DFT results

α-cristobalite SiO2(101) with 4.9 single silanols per nm², band of the symmetric C-H stretch of CH3 bonded to N (6 modes per cell) at the reacting site after the step Zn-O-H* + Hf(NMe2)4 → Zn-O-Hf(NMe2)3* + HNMe2 (earlier: ZnMe2 binds at O-H and loses Me as CH4, then H2O replaces the grafted group's Me with OH, releasing CH4), 1.6 nm² cell by PBEsol (remark: the product may have lower forms) => mean bond distance of the stretching bonds 1.110 Å
β-Si3N4(0001) with surface densities of 6.0 nm⁻² for NH2 and 6.0 nm⁻² for NH, band of the N-H stretch of hydrogen-bonded NH2 bonded to Hf and Si (the higher in wavenumber of 2 such; one mode per cell) at the reacting site before the step N-HfCl2(NH2)* + NH3 → N-HfCl(NH2)2* + HCl (earlier: HfCl4 binds at N-H and loses Cl as HCl, then NH3 replaces the grafted group's Cl with NH2, releasing HCl), in-plane cell area of 1.5 nm² by r2SCAN+rVV10 => mean bond distance of the stretching bonds 1.023 Å, Cartesian harmonic force constant k coupling the two atoms along their bond 37.6 eV/Å², H···Cl hydrogen-bond length 2.29 Å
clean Mo(110), band of the symmetric C-H stretch of CH3 bonded to three Mo (one mode per cell) at the reacting site after the step AlMe3 → AlMe2* + Me*, in-plane cell area of 1.1 nm² by rev-vdW-DF2 (remark: the product may have lower forms) => mean bond distance of the stretching bonds 1.129 Å
hydrogen-terminated silicon (100)-(2×1) with one hydrogen atom at each end of every dimer, band of the C-H stretch of CH bonded to two C and Ru (4 modes per cell) at the reacting site after the step Si-H* + Ru(EtCp)(dmpd) → Si-Ru(EtCp)* + Hdmpd (dmpd = 2,4-dimethylpentadienyl), in-plane cell area of 1.2 nm² by rev-vdW-DF2 (remark: the product may have lower forms) => mean bond distance of the stretching bonds 1.089 Å
amorphous InGaZnO4 surface carrying 6.9 × 10¹⁴ OH/cm², band of the Ga-O stretch of O bonded to Ga and Si (mixed with the antisymmetric Si-Cl stretch of Cl bonded to Si; one mode per cell) at the reacting site before the step O-Si(SiCl3)Cl2* + H2O → O-Si(SiCl3)Cl(OH)* + HCl (earlier: Si2Cl6 binds at O-H and loses Cl as HCl; SiCl3 = trichlorosilyl), in-plane cell area of 1.2 nm² by PBEsol (remark: one small patch, and a learned potential made the glass) => mean bond distance of the stretching bonds 1.809 Å
Ir(111), with a quarter layer of O in fcc hollows (2×2), band of the C-C stretch of CH bonded to two C and Ru (mixed with the bend of CH bonded to two C and Ru; the higher in wavenumber of 2 such; 2 modes per cell) at the reacting site after the step RuCp2 → Ru(C5H5)* + C5H5*, 1.0 nm² cell by rev-vdW-DF2 (remark: the product may have lower forms) => mean bond distance of the stretching bonds 1.434 Å
Ru(0001), with a quarter layer of O in hcp hollows (2×2), band of the symmetric Ru-C stretch of CH bonded to two C and Ru (one mode per cell) at the reacting site after the step RuCp2 → C10H9Ru* + H* (RuCp2 dissociates at a C-H bond of a ring), 1.0 nm² cell by PBEsol (remark: the product may have lower forms) => mean bond distance of the stretching bonds 2.170 Å
Si0.5Ge0.5(100) decorated with OH on each dimer's Si atom and H on its Ge atom, zigzag along the row, band of the Si-O stretch of OH bonded to Si (2 modes per cell) at the reacting site after the step O-H* + MoO2Cl2 → O-MoO2Cl* + HCl, in-plane cell area of 1.2 nm² by rev-vdW-DF2 (remark: one random arrangement of the alloy; the product may have lower forms) => mean bond distance of the stretching bonds 1.665 Å